Computed values

At the r2SCAN level, Cr2BeSi3 [P3112] shows a shear modulus G of 147 GPa and a Young's modulus of elasticity of 346 GPa.